Computed values

Compound	Symmetry	System	Method	Remark	Result
La2HfZrPt2	C2/c	neutral interstitial neon, 24-atom cell, from the pure elements	hybrid DFT (HSE06)	doubtful: it includes the strain energy of another functional's geometry	formation energy 2.08 eV
Ta2NbCN2	P3m1	-	PET-OMat-S (machine-learned potential)	without LO-TO splitting	highest zone-center phonon 664 cm⁻¹
GaAl3BAs5	R3m	-	PET-OMAD-S+D3(BJ) (machine-learned potential)	-	lowest optical phonon at the zone centre (negative if imaginary) 43.94 cm⁻¹
BaCaAu2	P4/mmm	strontium at the calcium position, 1 in 8	MS-PBEl	doubtful: it includes the strain energy of another functional's geometry	substitution energy 0.18 eV
Ba3Ru2ZnO9	P-3m1	-	SevenNet-0 (machine-learned potential)	-	bulk modulus 121 GPa
MoReSe4	Cm	-	rev-vdW-DF2	-	calculated band gap 0.00 eV
CaNb6Sn6	P6/mmm	gallium at the tin position (site 1 of 3), 1 in 12	hybrid DFT (HSE06)	-	density of states within about 0.4 eV of the Fermi level 0.425 states/eV per atom
WRu3CoSi5	P4mm	-	SG4	-	density of states within about 0.4 eV of the Fermi level 0.472 states/eV per atom
OsTlO3	R-3	-	SevenNet-l3i5 (machine-learned potential)	-	volume 18.2 Å³ per atom
(001)-oriented NbNi2 surface	I4/mmm	11.7 Å film	MS1	-	work function 5.05 eV
Mg9AlPd4Cu2	P1	close pair	DFT (PBEsol)	doubtful: the reference from which the result counts may be unsound	interaction energy of the pair (negative for attraction) 0.094 eV
Ba2ThCu2Se5	C2/m	neutral copper vacancy defect, 30-atom cell, from the pure elements	hybrid DFT (HSE06)	doubtful: it includes the strain energy of another functional's geometry	formation energy 1.50 eV
HfS3	P2_1/m	carbon at the sulfur position (site 2 of 3), 1 in 24	r²SCAN+rVV10	-	substitution energy 4.22 eV
SrMg2PtGe	I4mm	In substituting for Mg, 1 in 10	rVV10	doubtful: it includes the strain energy of another functional's geometry	substitution energy -0.01 eV
WAlO4	C2/m	molybdenum at the aluminum position, 1 in 8	DFT (r2SCAN)	doubtful: the cells may differ in a second way, such as a distortion that only some of them made, so their differences needn't come from the stated change	lattice constant a 9.201 Å; lattice constant b 5.739 Å; lattice constant c 4.598 Å; mean distance from the doped site to its 6 nearest neighbours 2.051 Å; change in volume per atom 2.121 %
NbMnCoGa	F-43m	(110) surface, 6.2 Å film	DFT (LDA)	doubtful: it includes the strain energy of another functional's geometry	surface energy 2.66 J/m²
(110)-oriented Fe4Co3Pd surface	I4_1/amd	6.1 Å film	DFT (r2SCAN)	-	density of states within about 0.2 eV of the Fermi level 0.561 states/eV per atom; spin polarisation near the Fermi level -54.43 %; largest spin moment on one atom 3.261 μB
Co4Ga3Al	P4/mmm	(110) surface, 4.0 Å film	DFT (PBEsol)	-	density of states within about 0.2 eV of the Fermi level 1.536 states/eV per atom; spin polarisation near the Fermi level -62.46 %; largest spin moment on one atom 0.835 μB
(110)-oriented Zr2Co3Si4 surface	Cmce	9.6 Å film	DFT (LDA)	-	density of states within about 0.2 eV of the Fermi level 0.737 states/eV per atom
Ca2Pd4InSn	P-3m1	neutral calcium antisite on the tin site, 32-atom cell	DFT (r2SCAN)	-	mean outward shift of the defect site's first shell of neighbours 0.116 Å; largest shift of a host atom 0.122 Å
Ti4MoC4N	R-3m	-	DFT (r2SCAN)	-	lattice constant a 3.045 Å; lattice constant c 37.42 Å
Mg3Ni4P4	C2/m	neutral interstitial boron, 33-atom cell	r²SCAN+rVV10	-	density of states within about 0.4 eV of the Fermi level 0.369 states/eV per atom
ScRhCu2	I4/mmm	(100) surface, 7.3 Å film	DFT (r2SCAN)	-	density of states within about 0.2 eV of the Fermi level 0.343 states/eV per atom
Mg4SnSe3Te2	Cm	-	HSE03	-	median energy of the optical transitions 4.262 eV